Tungsten at a substitutional site in copper [Fm-3m] (supercell size: 108 sites) was studied in r2SCAN meta-GGA, where its magnetic moment of W equals 0.00 μB.

Within r2SCAN meta-GGA, tungsten interstitial migration in zirconium diboride [P6/mmm] is found to have a magnetic moment of W (in the lowest state) of 0.0 μB, a relaxation volume (in the lowest state) of 32.7 Å³ and a shortest W-B distance (in the lowest state) of 2.01 Å.